Simulation summary

When an O atom (bonded to 3 Ga at 1.86 to 1.89 Å) (the higher in coupling of 2 such) in amorphous In-Ga-Zn-O (In:Ga:Zn = 1:3:2) (defect-free, quenched sample 4) is calculated with DFT (r2SCAN) (remark: such values missed their lab check; a learned potential made the glass), the quadrupole coupling C_Q of ¹⁷O is 6.22 MHz and the field-gradient asymmetry η is 0.13. We ran LAK on r²SCAN geometries on an O atom (bonded to 2 In and 2 Zn; 2.80 Å from the defect) at interstitial H (charge -1; as H on metal; nearest metals Zn at 1.7 Å, In at 2.0 Å, Zn at 3.0 Å, In at 3.0 Å and Zn at 3.5 Å) in amorphous In-Ga-Zn oxide (In:Ga:Zn = 2:1:3) (remark: such values missed their lab check; a learned potential made the glass; usually not the lowest form at this charge) and found that its quadrupole coupling C_Q of ¹⁷O is 2.96 MHz. When an O atom (bonded to 1 In, 1 Ga and 2 Zn; 3.01 Å from the defect) at an O vacancy holding one H (charge -1; as H on metal; the missing O was bonded to 3 In; nearest metals In at 1.9 Å, In at 2.0 Å, In at 2.2 Å, Zn at 3.0 Å and In at 3.1 Å) in amorphous InGaZnO4 is calculated with LAK on r²SCAN geometries (remark: such values missed their lab check; a learned potential made the glass; it may ionize in a larger cell; metals trap two of the electrons, and in HSE06 such forms are almost never as stable as charge +1), the quadrupole coupling C_Q of ¹⁷O is -2.13 MHz. We ran DFT (r2SCAN) on an O atom (bonded to 1 In, 1 Ga and 2 Zn; 3.55 Å from the defect) at an O vacancy holding one H (charge -1; as H on metal; the missing O was bonded to 2 In and 1 Ga; nearest metals Ga at 1.7 Å, In at 2.1 Å, Zn at 2.7 Å, In at 3.4 Å and Zn at 3.5 Å) in amorphous In-Ga-Zn-O (In:Ga:Zn = 4:2:3) (remark: such values missed their lab check; a learned potential made the glass; it may ionize in a larger cell; metals trap two of the electrons, and in HSE06 such forms are almost never as stable as charge +1; includes a lasting rearrangement of the glass) and found that its quadrupole coupling C_Q of ¹⁷O is -3.25 MHz and its field-gradient asymmetry η is 0.51. When an O atom (bonded to 2 In and 2 Ga; 2.58 Å from the defect) at interstitial H (charge -1; as a hydroxyl; nearest metals Ga at 2.4 Å, In at 2.4 Å, Ga at 2.4 Å, In at 2.7 Å and Ga at 2.7 Å) in non-crystalline In-Ga oxide of metal composition In:Ga = 2:1 is calculated with LAK on r²SCAN geometries (remark: such values missed their lab check; a learned potential made the glass; the structure isn't a minimum in HSE06; metals trap two of the electrons, and in HSE06 such forms are almost never as stable as charge +1), the quadrupole coupling C_Q of ¹⁷O is -3.21 MHz. We ran DFT (r2SCAN) on an O atom (bonded to 2 In and 1 Zn; 3.08 Å from the defect) at interstitial H (charge -1; as H on metal; nearest metals In at 1.7 Å, Ga at 1.9 Å, Zn at 2.9 Å, Ga at 3.0 Å and Ga at 3.2 Å) in amorphous In-Ga-Zn-O (In:Ga:Zn = 3:1:2) (remark: such values missed their lab check; a learned potential made the glass; usually not the lowest form at this charge) and found that its quadrupole coupling C_Q of ¹⁷O is 4.30 MHz and its field-gradient asymmetry η is 0.19. When an O atom (bonded to 3 Ga at 1.81 to 2.02 Å) in non-crystalline Ga2O3 (defect-free, quenched sample 1) is calculated with LAK on r²SCAN geometries (remark: such values missed their lab check; a learned potential made the glass), the quadrupole coupling C_Q of ¹⁷O is 4.97 MHz. We ran LAK on r²SCAN geometries on an O atom (bonded to 4 In at 2.14 to 2.28 Å) in non-crystalline In-Ga oxide of metal composition In:Ga = 3:1 (defect-free, quenched sample 3) (remark: such values missed their lab check; a learned potential made the glass; the sign means little, as η is near 1) and found that its quadrupole coupling C_Q of ¹⁷O is 1.45 MHz. We ran DFT (r2SCAN) on an O atom (bonded to 1 In, 1 Ga and 2 Zn; 3.34 Å from the defect) at an O vacancy (charge 0; the missing O was bonded to 1 In and 3 Ga; nearest metals In at 1.8 Å, Ga at 2.0 Å, Ga at 2.3 Å, Ga at 2.3 Å and Zn at 3.5 Å) in amorphous In-Ga-Zn oxide (In:Ga:Zn = 2:3:1) (remark: such values missed their lab check; a learned potential made the glass; the sign means little, as η is near 1) and found that its quadrupole coupling C_Q of ¹⁷O is 3.62 MHz and its field-gradient asymmetry η is 0.96. When an O atom (bonded to 1 In and 2 Ga at 1.83 to 2.11 Å) in non-crystalline In-Ga oxide of metal composition In:Ga = 1:2 (defect-free, quenched sample 1) is calculated with r²SCAN with semicore states (remark: such values missed their lab check; a learned potential made the glass), the quadrupole coupling C_Q of ¹⁷O is 4.85 MHz. When an O atom (bonded to 2 In, 1 Ga and 1 Zn at 1.94 to 2.32 Å) in amorphous In-Ga-Zn oxide (In:Ga:Zn = 2:1:1) (defect-free, quenched sample 1) is calculated with HSE06 on r²SCAN geometries (remark: such values missed their lab check; a learned potential made the glass), the quadrupole coupling C_Q of ¹⁷O is 2.53 MHz. We ran DFT (r2SCAN) on an O atom (bonded to 4 Zn; 3.20 Å from the defect) at an O vacancy (charge +2; the missing O was bonded to 1 Ga and 3 Zn; nearest metals Zn at 2.3 Å, Zn at 2.4 Å, Ga at 2.7 Å, Zn at 2.7 Å and Zn at 3.2 Å) in non-crystalline Ga-Zn oxide of metal composition Ga:Zn = 1:5 (remark: such values missed their lab check; a learned potential made the glass) and found that its quadrupole coupling C_Q of ¹⁷O is 2.82 MHz and its field-gradient asymmetry η is 0.84.